DFT results

hybrid DFT (HSE06) run on Ba3As2P4O16 (space group C2/c), C on O's site, site 8f at 0.16 0.43 0.34 finished: transition level above valence band (-1/-2) = 4.03 eV, transition level below conduction band (-1/-2) = 2.14 eV
hybrid DFT (HSE06) run on ordered CuGaSe1.5S0.5 (space group C2), F_{Se}, 2a site at (0, 0.74, 0) finished: transition level above valence band (+1/-1) = 1.14 eV, transition level below conduction band (+1/-1) = 0.40 eV
r²SCAN with HSE06 band edges run on AgCaP (space group P-62m), Ag_{i} finished: transition level above valence band (+1/0) = 0.15 eV, transition level below conduction band (+1/0) = 0.01 eV
r²SCAN with HSE06 band edges run on Ti2CaO5 (space group Pbam), Ni_{Ti}, 4h position, fractional coordinates 0.12, 0.64, 0.5 (remark: further charges may be stable) finished: transition level above valence band (0/-1) = 1.25 eV, transition level below conduction band (0/-1) = 3.04 eV, transition level above valence band (-1/-2) = 2.66 eV, transition level below conduction band (-1/-2) = 1.63 eV
hybrid DFT (HSE06) run on M'-lutetium tantalate (space group P2/c), Zr_{Lu} finished: transition level above valence band (+1/0) = 5.15 eV, transition level below conduction band (+1/0) = 0.61 eV, transition level above valence band (0/-1) = 5.37 eV, transition level below conduction band (0/-1) = 0.38 eV
hybrid DFT (HSE06) run on Hg2P3Cl (space group C2/c), H_{i} finished: transition level above valence band (+1/-1) = 1.56 eV, transition level below conduction band (+1/-1) = 0.18 eV
hybrid DFT (HSE06) run on Ba2BO3Br (space group P-3m1), Br_{O} finished: transition level above valence band (+1/0) = 3.03 eV, transition level below conduction band (+1/0) = 1.86 eV, transition level above valence band (0/-1) = 3.47 eV, transition level below conduction band (0/-1) = 1.41 eV
hybrid DFT (HSE06) run on NH4CsF2 (space group Pnma), Ba_{Cs} finished: transition level above valence band (+1/0) = 7.60 eV, transition level below conduction band (+1/0) = 0.12 eV
DFT (r2SCAN) run on bixbyite indium oxide, Mg_{In}-Ge_{In} finished: transition level above valence band (+1/0) = -0.02 eV
r²SCAN with HSE06 band edges run on Mg4HgS5 (space group R3m), S vacancy, site 3a at 0 0 0.95 (remark: further charges may be stable) finished: transition level above valence band (+2/0) = 0.55 eV, transition level below conduction band (+2/0) = 1.73 eV, transition level above valence band (0/-2) = 1.99 eV, transition level below conduction band (0/-2) = 0.29 eV
PBE0 run on theta-Al2O3 (space group C2/m), Si on Al's site next to interstitial H (remark: at or just beyond a band edge in HSE06) finished: transition level above valence band (0/-2) = 7.12 eV, transition level below conduction band (0/-2) = 0.20 eV
hybrid DFT (HSE06) run on InAl2As3 (space group Cc), interstitial H finished: transition level above valence band (+1/-1) = 1.00 eV, transition level below conduction band (+1/-1) = 1.04 eV
DFT (r2SCAN) run on CuAu-I ordered InGaAs2 (space group P-4m2), Si on Ga's site next to a vacancy of As, an ordered alloy finished: transition level above valence band (+2/+1) = -0.13 eV, transition level above valence band (+1/0) = 0.20 eV
r²SCAN+rVV10 with HSE06 band edges run on CaTe2 (space group Pa-3), Br_{Te} finished: transition level above valence band (+1/0) = 0.79 eV, transition level below conduction band (+1/0) = 1.80 eV, transition level above valence band (0/-1) = 1.23 eV, transition level below conduction band (0/-1) = 1.36 eV
hybrid DFT (HSE06) run on PdCuSbS3 (space group P212121), Cu_{Pd} finished: transition level above valence band (+1/0) = 0.14 eV, transition level below conduction band (+1/0) = 1.21 eV, transition level above valence band (0/-1) = 1.03 eV, transition level below conduction band (0/-1) = 0.31 eV
hybrid DFT (HSE06) run on zinc-blende gallium arsenide (space group F-43m), Zn_{Ga}-Cu_{Ga} finished: transition level above valence band (0/-1) = 0.15 eV, transition level below conduction band (0/-1) = 1.20 eV, transition level above valence band (-1/-2) = 0.36 eV, transition level below conduction band (-1/-2) = 0.99 eV, transition level above valence band (-2/-3) = 0.87 eV, transition level below conduction band (-2/-3) = 0.47 eV